Calculated properties

We ran r²SCAN+rVV10 on Nb2GaC MAX phase (P63/mmc) and found that its ΔHf is -0.64 eV/atom.
When cesium hexafluoroiodate(V) (CsIF₆) (R-3) is calculated with PET-MAD-S 1.6 (machine-learned potential), the ΔHf is -2.08 eV/atom.
When AuCu (Pmma) is calculated with MACE-MPA-0 (machine-learned potential), the ΔHf is -0.04 eV/atom. Measurements on AuCu (phase not stated) find a formation enthalpy of -4.46 kcal/mol (298.15 K).
When fluorite-type cobalt disilicide is calculated with GGA-PBEsol, the ΔHf is -0.58 eV/atom. As measured, CoSi2 (Fm-3m) has a formation enthalpy of -102.9 kJ/mol, or -0.3555 eV/atom.
When CoGe₂PtSi₂ (R-3m) is calculated with HSE06, the ΔHf is -0.27 eV/atom.
We ran HSE06 on CoNi₄Pd (F-43m) (remark: doubtful) and found that its ΔHf is -0.04 eV/atom.
When AuLiMoO₄ (I-4) is calculated with BEEF-vdW, the ΔHf is -1.57 eV/atom.
We ran mBEEF on SbB3N4 (P-4m2) and found that its ΔHf is -0.39 eV/atom.
When AuMgPdZn (F-43m) is calculated with GGA-PBEsol, the ΔHf is -0.53 eV/atom.
When magnesium boron nitride (Mg₃BN₃) (P4/mmm) (started as Pmmm) is calculated with RPA@r²SCAN, the ΔHf is -0.97 eV/atom.
We ran GGA-PBEsol on Al₄CoCu₂NiPt₂ (Cm) and found that its ΔHf is -0.46 eV/atom.
We ran r²SCAN-L on ordered Ru₂Ge₀.₅Si₀.₅ (P4/mmm) and found that its ΔHf is 0.07 eV/atom.
When ordered ZrAs₀.₅P₀.₅ (R3m) is calculated with LDA (remark: doubtful: it includes the strain energy of another functional's geometry), the ΔHf is -1.40 eV/atom.
When Ir₃MgTi₂ (P4/mmm) is calculated with GGA-PBEsol, the ΔHf is -0.75 eV/atom.
When hafnium disulfide (HfS₂) (Pbca) is calculated with optB88-vdW (remark: doubtful: it includes the strain energy of another functional's geometry), the ΔHf is -1.70 eV/atom.
We ran GGA-PBEsol on HfSnO4 (Pmmm) and found that its ΔHf is -2.70 eV/atom.